DFT results

1. near-interface C_O plus H in an a-SiO2/a-InGaZnO4 stack, a-SiO2 side of interface 1, d = 1.2 Å: HSE06 (remark: one site in one model; one charge is only metastable; the passivant doesn't stay bonded at the defect; a nearby site is lower; a lower state of another sort isn't counted; includes a wider rearrangement of the stack; an unsure charge correction; its depth differs with its charge; this method missed its lab check) Fermi level above the amorphous InGaZnO4 VBM at which charge states +3 and +2 have equal formation energy 3.44 eV